First-principles data

PET-OMAD-S (machine-learned potential) run on In6Sb2Se3S (Amm2) (remark: doubtful: the cell and its end members may not have kept one structure) finished: alloy formation enthalpy from the I4/mmm parent compounds In₃SbSe₂ and In₃SbS₂ = 1.158 meV per atom